Simulation summary

## HfZrSe2Te2, nanosheet
MS2 results
workfunction: 4.92 eV

## WS2, sheet, +3% uniaxial strain along a shortest lattice vector
DFT (PBEsol) results
workfunction: 5.71 eV

## La2TeI2, sheet
HSE06 hybrid DFT results
remark: doubtful: this k-mesh is coarse for a metal
workfunction: 3.72 eV

## PdTaNbSe6, nanosheet, on the lattice of PdTaNbS6
DFT (PBE) results
workfunction: 4.98 eV